Relaxed structures from a DFT study of SiF4 adsorbed on bare Ti(0001)

They can include metastable forms and reference structures, such as a clean host or a free molecule. Learned potentials proposed many of the starting structures, and made any amorphous part.

A slab (F4SiTi64, net moment 1.8 μB), relaxed in r2SCAN+rVV10 with the first 32 atoms held:
69
Lattice="11.7103 0 0 -5.8552 10.1414 0 0 0 24" pbc="T T F"
Ti 0 1.69 5
Ti 2.928 1.69 5
Ti 5.855 1.69 5
Ti 8.783 1.69 5
Ti -1.464 4.226 5
Ti 1.464 4.226 5
Ti 4.391 4.226 5
Ti 7.319 4.226 5
Ti -2.928 6.761 5
Ti 0 6.761 5
Ti 2.928 6.761 5
Ti 5.855 6.761 5
Ti -4.391 9.296 5
Ti -1.464 9.296 5
Ti 1.464 9.296 5
Ti 4.391 9.296 5
Ti 1.464 0.845 7.313
Ti 4.391 0.845 7.313
Ti 7.319 0.845 7.313
Ti 10.246 0.845 7.313
Ti 0 3.381 7.313
Ti 2.928 3.381 7.313
Ti 5.855 3.381 7.313
Ti 8.783 3.381 7.313
Ti -1.464 5.916 7.313
Ti 1.464 5.916 7.313
Ti 4.391 5.916 7.313
Ti 7.319 5.916 7.313
Ti -2.928 8.451 7.313
Ti 0 8.451 7.313
Ti 2.928 8.451 7.313
Ti 5.855 8.451 7.313
Ti 1.479 4.243 9.746
Ti 4.389 4.243 9.744
Ti 1.503 9.274 9.74
Ti 4.366 9.272 9.74
Ti 0.062 1.668 9.789
Ti 2.934 1.663 9.769
Ti 5.799 1.663 9.788
Ti 8.783 1.733 9.751
Ti -1.486 4.216 9.778
Ti 7.349 4.216 9.777
Ti -0.003 6.737 9.764
Ti 5.869 6.742 9.765
Ti -2.921 6.791 9.768
Ti 2.932 6.77 9.766
Ti -4.392 9.327 9.776
Ti -1.459 9.33 9.779
Ti 7.331 0.821 11.902
Ti 10.232 0.821 11.899
Ti 2.933 3.337 11.946
Ti 0.016 3.406 11.927
Ti 5.846 3.399 11.921
Ti 0.007 8.461 11.91
Ti 5.85 8.459 11.914
Ti 8.785 3.365 12.009
Ti -1.478 5.919 11.966
Ti 1.476 5.913 11.963
Ti 4.388 5.912 11.961
Ti 7.336 5.919 11.965
Ti 2.929 8.434 11.988
Ti -2.929 8.464 11.988
Ti 1.525 0.838 12.137
Ti 4.332 0.835 12.153
F 4.692 1.045 14.178
F 1.136 1.064 14.158
Si 2.914 1.102 14.34
F 2.917 2.527 15.071
F -2.954 10.135 15.482

A slab (F4SiTi64, net moment 4.7 μB), relaxed in r2SCAN+rVV10 with the first 32 atoms held:
69
Lattice="11.7103 0 0 -5.8552 10.1414 0 0 0 24" pbc="T T F"
Ti 0 1.69 5
Ti 2.928 1.69 5
Ti 5.855 1.69 5
Ti 8.783 1.69 5
Ti -1.464 4.226 5
Ti 1.464 4.226 5
Ti 4.391 4.226 5
Ti 7.319 4.226 5
Ti -2.928 6.761 5
Ti 0 6.761 5
Ti 2.928 6.761 5
Ti 5.855 6.761 5
Ti -4.391 9.296 5
Ti -1.464 9.296 5
Ti 1.464 9.296 5
Ti 4.391 9.296 5
Ti 1.464 0.845 7.313
Ti 4.391 0.845 7.313
Ti 7.319 0.845 7.313
Ti 10.246 0.845 7.313
Ti 0 3.381 7.313
Ti 2.928 3.381 7.313
Ti 5.855 3.381 7.313
Ti 8.783 3.381 7.313
Ti -1.464 5.916 7.313
Ti 1.464 5.916 7.313
Ti 4.391 5.916 7.313
Ti 7.319 5.916 7.313
Ti -2.928 8.451 7.313
Ti 0 8.451 7.313
Ti 2.928 8.451 7.313
Ti 5.855 8.451 7.313
Ti 0.141 1.746 9.682
Ti 8.67 1.766 9.684
Ti 4.435 4.229 9.734
Ti 0.024 6.731 9.748
Ti -2.903 6.758 9.728
Ti 4.39 9.145 9.651
Ti 1.536 9.355 9.732
Ti 2.912 1.576 9.812
Ti 5.806 1.677 9.789
Ti -1.477 4.145 9.775
Ti 7.338 4.25 9.8
Ti 1.431 4.275 9.751
Ti 2.861 6.751 9.782
Ti 5.91 6.821 9.778
Ti -1.446 9.318 9.773
Ti -4.526 9.357 9.887
Ti 10.296 0.795 11.607
Ti 2.929 3.39 11.849
Ti -1.464 5.889 11.919
Ti 4.402 5.93 11.905
Ti 7.329 5.962 11.949
Ti 0.084 8.43 11.877
Ti -2.94 8.462 11.933
Ti 4.396 0.835 12.04
Ti 7.341 0.852 11.983
Ti -0.015 3.31 11.982
Ti 8.81 3.331 12.036
Ti 5.877 3.368 11.973
Ti 1.447 5.894 12.016
Ti 2.939 8.498 11.964
Ti 5.71 8.485 12.225
Ti 1.424 0.9 12.268
F -2.84 10.057 13.241
Si 10.963 0.405 13.928
F 0.836 0.949 14.329
F 5.642 8.898 14.257
F 10.272 0.671 15.336

A slab (F4SiTi64, net moment 10.1 μB), relaxed in rev-vdW-DF2 with the first 32 atoms held:
69
Lattice="11.6682 0 0 -5.8341 10.1049 0 0 0 23.9136" pbc="T T F"
Ti 0 1.684 4.982
Ti 2.917 1.684 4.982
Ti 5.834 1.684 4.982
Ti 8.751 1.684 4.982
Ti -1.459 4.211 4.982
Ti 1.459 4.211 4.982
Ti 4.375 4.211 4.982
Ti 7.293 4.211 4.982
Ti -2.917 6.737 4.982
Ti 0 6.737 4.982
Ti 2.917 6.737 4.982
Ti 5.834 6.737 4.982
Ti -4.375 9.262 4.982
Ti -1.459 9.262 4.982
Ti 1.459 9.262 4.982
Ti 4.375 9.262 4.982
Ti 1.459 0.842 7.287
Ti 4.375 0.842 7.287
Ti 7.293 0.842 7.287
Ti 10.209 0.842 7.287
Ti 0 3.369 7.287
Ti 2.918 3.369 7.287
Ti 5.834 3.369 7.287
Ti 8.751 3.369 7.287
Ti -1.459 5.895 7.287
Ti 1.459 5.895 7.287
Ti 4.375 5.895 7.287
Ti 7.293 5.895 7.287
Ti -2.917 8.421 7.287
Ti 0 8.421 7.287
Ti 2.918 8.421 7.287
Ti 5.834 8.421 7.287
Ti 2.921 1.532 9.637
Ti 1.295 4.31 9.587
Ti 4.506 4.327 9.57
Ti 1.478 9.21 9.631
Ti 4.358 9.245 9.642
Ti 5.685 1.748 9.679
Ti 8.773 1.722 9.709
Ti -1.511 4.13 9.704
Ti 7.331 4.122 9.681
Ti 2.924 6.647 9.725
Ti -2.925 6.747 9.661
Ti -0.003 6.825 9.686
Ti 5.794 6.775 9.681
Ti -4.468 9.287 9.663
Ti -1.363 9.358 9.716
Ti 0.124 1.736 9.781
Ti 2.909 3.408 11.514
Ti 7.19 0.817 11.704
Ti -2.872 8.495 11.744
Ti 10.246 0.795 11.829
Ti 7.276 5.842 11.784
Ti -1.439 5.881 11.77
Ti 2.933 8.425 11.806
Ti 5.829 8.422 11.833
Ti 0.054 3.413 11.938
Ti 5.758 3.361 11.859
Ti 4.387 5.845 11.926
Ti 1.435 5.851 11.895
Ti 0.025 8.506 11.874
Ti 8.733 3.351 11.966
Ti 1.584 0.745 12.073
Ti 4.353 0.902 12.308
F 10.244 2.459 13.101
Si 2.758 2.654 13.835
F 1.506 1.4 14.074
F 3.981 1.375 14.254
F 2.699 3.295 15.307

A slab (F4SiTi64, net moment 3.3 μB), relaxed in vdW-DF2 with the first 32 atoms held:
69
Lattice="11.8977 0 0 -5.9488 10.3037 0 0 0 24.384" pbc="T T F"
Ti 0 1.717 5.08
Ti 2.975 1.717 5.08
Ti 5.949 1.717 5.08
Ti 8.924 1.717 5.08
Ti -1.487 4.294 5.08
Ti 1.487 4.294 5.08
Ti 4.461 4.294 5.08
Ti 7.436 4.294 5.08
Ti -2.975 6.869 5.08
Ti 0 6.869 5.08
Ti 2.975 6.869 5.08
Ti 5.949 6.869 5.08
Ti -4.461 9.445 5.08
Ti -1.487 9.445 5.08
Ti 1.487 9.445 5.08
Ti 4.461 9.445 5.08
Ti 1.487 0.859 7.43
Ti 4.461 0.859 7.43
Ti 7.436 0.859 7.43
Ti 10.41 0.859 7.43
Ti 0 3.435 7.43
Ti 2.975 3.435 7.43
Ti 5.949 3.435 7.43
Ti 8.924 3.435 7.43
Ti -1.487 6.011 7.43
Ti 1.487 6.011 7.43
Ti 4.461 6.011 7.43
Ti 7.436 6.011 7.43
Ti -2.975 8.586 7.43
Ti 0 8.586 7.43
Ti 2.975 8.586 7.43
Ti 5.949 8.586 7.43
Ti 5.935 1.635 9.849
Ti -0.125 1.791 9.826
Ti 7.455 4.31 9.844
Ti -2.938 6.91 9.839
Ti -0.02 6.871 9.837
Ti 3.004 6.919 9.832
Ti -4.47 9.332 9.78
Ti 1.539 9.43 9.824
Ti 8.916 1.724 9.922
Ti 1.501 4.192 9.864
Ti -1.448 4.33 9.919
Ti 4.378 4.357 9.871
Ti 5.914 6.86 9.88
Ti -1.571 9.534 9.889
Ti 4.511 9.494 9.88
Ti 3.103 1.802 9.952
Ti 1.45 0.819 11.88
Ti 5.915 3.4 11.942
Ti 7.399 0.8 12.044
Ti 1.52 5.996 11.973
Ti 7.478 6.025 12.032
Ti 0.015 8.624 11.987
Ti 8.908 3.478 12.113
Ti 4.427 6.037 12.087
Ti -1.5 6.088 12.068
Ti -2.991 8.642 12.087
Ti 3.012 8.606 12.056
Ti 5.978 8.619 12.11
Ti 10.444 0.831 12.18
Ti 0.072 3.417 12.152
Ti 4.602 0.802 12.394
Ti 2.981 3.585 12.39
F -1.498 2.604 13.354
Si 2.318 1.318 14.231
F 4.046 0.871 14.437
F 2.818 3.039 14.428
F 1.831 1.055 15.755

A slab (F4SiTi64, net moment 9.9 μB), relaxed in rev-vdW-DF2 with the first 32 atoms held:
69
Lattice="11.6682 0 0 -5.8341 10.1049 0 0 0 23.9136" pbc="T T F"
Ti 0 1.684 4.982
Ti 2.917 1.684 4.982
Ti 5.834 1.684 4.982
Ti 8.751 1.684 4.982
Ti -1.459 4.211 4.982
Ti 1.459 4.211 4.982
Ti 4.375 4.211 4.982
Ti 7.293 4.211 4.982
Ti -2.917 6.737 4.982
Ti 0 6.737 4.982
Ti 2.917 6.737 4.982
Ti 5.834 6.737 4.982
Ti -4.375 9.262 4.982
Ti -1.459 9.262 4.982
Ti 1.459 9.262 4.982
Ti 4.375 9.262 4.982
Ti 1.459 0.842 7.287
Ti 4.375 0.842 7.287
Ti 7.293 0.842 7.287
Ti 10.209 0.842 7.287
Ti 0 3.369 7.287
Ti 2.918 3.369 7.287
Ti 5.834 3.369 7.287
Ti 8.751 3.369 7.287
Ti -1.459 5.895 7.287
Ti 1.459 5.895 7.287
Ti 4.375 5.895 7.287
Ti 7.293 5.895 7.287
Ti -2.917 8.421 7.287
Ti 0 8.421 7.287
Ti 2.918 8.421 7.287
Ti 5.834 8.421 7.287
Ti 0.154 1.766 9.628
Ti 8.62 1.775 9.617
Ti -2.921 6.719 9.633
Ti 4.365 9.097 9.595
Ti 2.902 1.563 9.743
Ti 5.782 1.663 9.661
Ti -1.488 4.115 9.697
Ti 4.421 4.201 9.653
Ti 1.422 4.302 9.653
Ti 7.313 4.258 9.676
Ti -0.001 6.71 9.664
Ti 2.796 6.749 9.665
Ti 5.919 6.801 9.71
Ti -1.452 9.282 9.695
Ti 1.536 9.356 9.678
Ti -4.517 9.337 9.803
Ti 10.266 0.802 11.546
Ti 2.882 3.382 11.723
Ti 4.33 5.94 11.738
Ti 5.887 3.347 11.817
Ti -1.469 5.899 11.788
Ti 7.31 5.922 11.844
Ti -2.945 8.405 11.803
Ti 0.085 8.393 11.765
Ti 4.415 0.835 11.912
Ti 7.297 0.888 11.896
Ti 0.043 3.343 11.854
Ti 8.741 3.347 11.917
Ti 1.44 5.904 11.927
Ti 2.95 8.42 11.864
Ti 1.392 0.9 12.22
Ti 5.661 8.408 12.196
F -2.788 10.013 13.124
Si 10.882 0.415 13.893
F 5.555 8.828 14.216
F 0.834 0.926 14.292
F 10.19 0.693 15.315

A slab (F4SiTi64, net moment 3 μB), relaxed in vdW-DF2 with the first 32 atoms held:
69
Lattice="11.8977 0 0 -5.9488 10.3037 0 0 0 24.384" pbc="T T F"
Ti 0 1.717 5.08
Ti 2.975 1.717 5.08
Ti 5.949 1.717 5.08
Ti 8.924 1.717 5.08
Ti -1.487 4.294 5.08
Ti 1.487 4.294 5.08
Ti 4.461 4.294 5.08
Ti 7.436 4.294 5.08
Ti -2.975 6.869 5.08
Ti 0 6.869 5.08
Ti 2.975 6.869 5.08
Ti 5.949 6.869 5.08
Ti -4.461 9.445 5.08
Ti -1.487 9.445 5.08
Ti 1.487 9.445 5.08
Ti 4.461 9.445 5.08
Ti 1.487 0.859 7.43
Ti 4.461 0.859 7.43
Ti 7.436 0.859 7.43
Ti 10.41 0.859 7.43
Ti 0 3.435 7.43
Ti 2.975 3.435 7.43
Ti 5.949 3.435 7.43
Ti 8.924 3.435 7.43
Ti -1.487 6.011 7.43
Ti 1.487 6.011 7.43
Ti 4.461 6.011 7.43
Ti 7.436 6.011 7.43
Ti -2.975 8.586 7.43
Ti 0 8.586 7.43
Ti 2.975 8.586 7.43
Ti 5.949 8.586 7.43
Ti 5.915 1.708 9.842
Ti 0.13 1.788 9.846
Ti 8.821 1.793 9.817
Ti 4.508 4.282 9.844
Ti 1.458 4.374 9.838
Ti -2.976 6.858 9.821
Ti 2.868 6.87 9.845
Ti 4.455 9.305 9.806
Ti 2.962 1.613 9.917
Ti -1.524 4.231 9.879
Ti 7.446 4.328 9.86
Ti -0.001 6.842 9.854
Ti 6.015 6.936 9.889
Ti -1.482 9.469 9.884
Ti 1.547 9.527 9.863
Ti -4.596 9.517 10.024
Ti 10.462 0.81 11.859
Ti 2.944 3.455 11.964
Ti -1.504 6.028 12.033
Ti 4.422 6.045 11.977
Ti -2.985 8.562 12.049
Ti 0.075 8.556 12.004
Ti 4.513 0.868 12.129
Ti 7.43 0.896 12.111
Ti 0.029 3.447 12.076
Ti 5.996 3.411 12.058
Ti 8.908 3.42 12.127
Ti 1.469 6.02 12.143
Ti 7.448 6.041 12.056
Ti 2.99 8.559 12.079
Ti 1.457 0.98 12.421
Ti 5.781 8.522 12.42
F -2.839 10.211 13.362
Si 11.183 0.376 14.254
F 5.776 8.973 14.489
F 0.9 0.947 14.582
F 10.515 0.603 15.714
